Simulation summary

Calculations on tetragonal Pt<sub>3</sub>NiNb<sub>8</sub> [I4mm] with vdW-DF3-opt2 yield a V/N of 16.7 A^3/atom.
With hybrid DFT (HSE06), we obtain for a neutral Al-on-Zn antisite defect in tetragonal Al<sub>2</sub>ZnCu<sub>4</sub>Ti [P4/mmm] (32-atom host supercell, chemical potentials taken from the elemental phases) (remark: doubtful: it includes the strain energy of another functional's geometry) a defect formation energy of -0.25 eV.
With DFT (LDA), we obtain for a sheet of ScSb5Se3Te6 [Cm] (1 layer) (remark: doubtful) an E<sub>vac</sub> − E<sub>CBM</sub> of 4.63 eV.
Calculations on a neutral vacancy on the Si sublattice (site 2 of 2) in tetragonal NpSi<sub>3</sub> [P4/mmm] (simulation box of 32 atoms) with hybrid DFT (HSE06) (remark: doubtful) yield a total spin magnetic moment of the cell of 0.707 μB.
With SOGGA, we obtain for a (101) slab of tetragonal Sn<sub>2</sub>Cu<sub>4</sub>Sr [I4/mcm] (film 14.0 angstroms in thickness) a density of states within about 0.2 eV of the Fermi energy of 0.364 states/eV per atom.
Calculations on monoclinic Zn<sub>3</sub>Hg<sub>2</sub>SeS<sub>2</sub>Te<sub>2</sub> [Cm] with PET-OMat-S (machine-learned potential) yield an isotropic shear modulus μ (Hill approximation) of 20.28 GPa, an isotropic Young's modulus in the Voigt–Reuss–Hill (VRH) scheme of 53.18 GPa, a maximum zone-centre vibrational frequency of the computational cell of 277.6 cm-1, an excess enthalpy over a mechanical mixture of Cm Hg<sub>2</sub>Zn<sub>3</sub>Se<sub>3</sub>Te<sub>2</sub> and Cm Hg<sub>2</sub>Zn<sub>3</sub>S<sub>3</sub>Te<sub>2</sub> of 1.387 meV/atom, a Poisson's ratio (Voigt–Reuss–Hill average) of 0.311 and a longitudinal acoustic velocity (polycrystalline average) of 3.477 km s⁻¹.
Calculations on a (11-20) slab of rhombohedral KO<sub>3</sub>Br [R3m] (film 8.9 angstroms in thickness) with DFT-PBEsol yield an ionization energy of 6.63 eV.
With DFT (r2SCAN), we obtain for a (11-20) slab of rhombohedral InZnPtBa [R3m] (film 4.5 angstroms in thickness) a vacuum work function of 2.79 eV.
Calculations on a neutral vacancy on the Mg sublattice (next to 7 Mg and 7 Pd) in rhombohedral Pd<sub>3</sub>Mg<sub>4</sub> [R-3] (simulation box of 28 atoms) with SOGGA (remark: doubtful: a label or description may not fit the structure that was computed) yield a density of states within about 0.4 eV of the Fermi energy of 0.398 states/eV per atom.
Calculations on Ag substituting for Mg (site 1 of 3) in Mg3Zr2Ga3 [Pmmm] (1 in 12) with r2SCAN-L yield a density of states within about 0.4 eV of the Fermi energy of 0.347 states/eV per atom.
With PET-OMat-S (machine-learned potential), we obtain for a neutral vacancy on the Ge sublattice in monoclinic GaMg<sub>2</sub>Ge [P2<sub>1</sub>/m] (32-atom host supercell, chemical potentials taken from the elemental phases) a defect formation energy of 0.78 eV.
Calculations on Mg6ZnInGa [P-62c] with DFT (r2SCAN) yield a V/N of 20.4 A^3/atom.
With rev-vdW-DF2, we obtain for monoclinic Zn<sub>4</sub>LaMg<sub>8</sub> [C2/m] a density of states within about 0.4 eV of the Fermi energy of 0.373 states/eV per atom.
Calculations on a Cd atom occupying a Zn lattice site (next to 1 Ni and 2 Zn) in orthorhombic Zn<sub>3</sub>NiLa<sub>2</sub> [Pmm2] (site fraction 1/12) with hybrid DFT (HSE06) yield a density of states within about 0.4 eV of the Fermi energy of 0.631 states/eV per atom.
Calculations on a Br atom occupying a Se lattice site in a sheet of CdPSe<sub>2</sub>S (site fraction 1/12) with DFT-PBEsol (remark: doubtful) yield an energy of substitution of 0.20 eV.
Calculations on tetragonal Ni<sub>4</sub>WMo<sub>3</sub>V<sub>8</sub> [I4/mmm] with PET-OMat-S (machine-learned potential) (remark: doubtful: the cell and its end members may not have kept one structure) yield an excess enthalpy over a mechanical mixture of P4/mmm V<sub>2</sub>MoNi and P4/mmm V<sub>2</sub>WNi of 0.212 meV/atom.